Computed values

Q: What does HSE06+D3(BJ) give for AlGa7Se5Te3 (space group P3m1) (biaxially strained by +1.5% in the (0001) plane, cell otherwise fixed)?
A: The calculated electronic band gap is 1.07 eV.

Q: What does r2SCAN give for Fe8MnNi3 (space group Pmmm) (7.5 GPa)?
A: The calculated electronic band gap is 0.00 eV.

Task: estimate the PBEsol result for YTiCl6 (space group Fm-3m).
Answer: calculated electronic band gap 0.00 eV

Q: What does HSE06 give for Ga2Y3Zn (space group I4/mmm) (ε_biax = +3% in the (001) plane)?
A: The calculated electronic band gap is 0.00 eV.

Task: estimate the HSE06 result for Cr3Pb3STe5 (space group Cm).
Answer: calculated electronic band gap 0.00 eV

Task: estimate the HSE06 result for Bi2GaSc (space group Ama2).
Answer: calculated electronic band gap 0.00 eV

Task: estimate the PBEsol+SOC result for CCu6Hf2 (space group Fm-3m).
Answer: calculated electronic band gap 0.00 eV

Q: What does HSE06 give for TaNb4TiC3 (space group Cm)?
A: The calculated electronic band gap is 0.00 eV.